Within r2SCAN, BeCu [Pm-3m] (sheared along [-1-11] on (112), cell otherwise free to relax) (remark: the structure may change to another form before the highest stress) is found to have a lowest phonon frequency at 28% shear strain (small-supercell wavevectors, translational modes excluded, negative if imaginary) of 0.89 THz.